r2SCAN meta-GGA predicts that CuRhSm2 (space group P2_1/m, No. 11) has a modulus of rigidity (G) of 24 GPa and a Young's modulus of 65 GPa.
HSE06 hybrid DFT predicts that GaCu2BSe4 (space group I-4, No. 82) has a theoretical VBM–CBM gap of 2.11 eV.
linear response in r²SCAN gives DyNiZn (space group P-62m) an electron-phonon coupling strength of 0.63.
r2SCAN meta-GGA predicts that the (102) surface of Ce3GeO8 (space group I-42m) has an E_surf of 1.03 J/m^2.
r2SCAN meta-GGA gives Ag3PS4 (space group Pmn21) an εs of 9.2.
Boltzmann equation in r²SCAN, with Sn's mass set to 195.1 gives Ca2SnO4 (dicalcium stannate) (space group Pbam, No. 55) (temperature: 300, grain: 20, mass of: Sn, mass: 195.1) a coherence fraction κC/(κP + κC) at room temperature from r2SCAN BTE calculations with one element's mass modified of 3.07 %, a Γ_4ph/Γ_total of heat-carrying phonons at room temperature (r2SCAN, BTE, mass of one element changed) of 5.2 %, a phonon MFP at 50% κL accumulation at room temperature from the r2SCAN BTE with the atomic mass of one element modified of 38.0 nm, an a-axis lattice thermal conductivity κ_lat at room temperature with mass substitution on one element (r2SCAN, phonon BTE) of 8.02 W/(m·K), a b-axis lattice thermal conductivity at room temperature (BTE, r2SCAN) with the atomic mass of one element changed of 7.79 W/(m·K) and a κph ∥ c (300 K, phonon BTE, DFT-r2SCAN, modified mass for one element) of 16.86 W/(m·K).
HSE06 hybrid DFT predicts that ZnBiRbTe3 (space group Cmcm, No. 63) has a theoretical VBM–CBM gap of 0.93 eV.
r²SCAN0 predicts that Hf2Ba3O7 (space group I4/mmm, No. 139) has an εs of 26.5.
r2SCAN meta-GGA predicts that Ir2HfSi (space group Pnma) has a bandwidth of hyperbolic dispersion of 0.00 eV, a CIELAB chroma of 2, a CIELAB L* of 74.3, a redness (a*) of 2, a b* of -1 and a minimum plasma energy over polarizations of 2.58 eV.
DFT (PBEsol) predicts that the (201) surface of ZrMo7 (space group P4/mmm) has an E_surf of 3.14 J/m^2.
G₀W₀@r²SCAN (with r²SCAN's spin-orbit coupling added) predicts that wurtsalt ZnZrN2 (space group P3m1) has a theoretical lowest direct G₀W₀ quasiparticle gap including SOC of 3.82 eV and a lowest direct bandgap relative to the fundamental bandgap (one-shot GW with spin-orbit interaction) of 0.69 eV.
Boltzmann equation in r²SCAN gives chalcopyrite magnesium silicon arsenide a relative coherence contribution to the lattice thermal conductivity at room temperature (BTE, r2SCAN) of 1.00 %, a κL,max/κL,min at room temperature (r2SCAN, BTE) of 1.01, a lowest directional κL at room temperature (r2SCAN, phonon BTE) of 21.06 W/(m·K), a mean relative phonon linewidth at room temperature (BTE, r2SCAN) of 0.50 % and an isotropic average of the lattice thermal conductivity at room temperature at the r2SCAN level of 21.2 W/(m·K).
r²SCAN+rVV10 predicts that W3ZrCs2O12 (space group C2, No. 5) has a volume of 15.9 Å³/atom.
r2SCAN meta-GGA gives Sc4Ba3O9 (space group R-3, No. 148) a calculated density of 5.30 g cm⁻³ and a cohesive energy of 6.51 eV per atom.
r2SCAN meta-GGA gives Al3Zr5C (space group P6_3/mcm, No. 193) a volume of 18.7 Å³/atom.
r²SCAN+rVV10 gives AgSbTe (space group C2/m, No. 12) a bulk modulus of 36 GPa.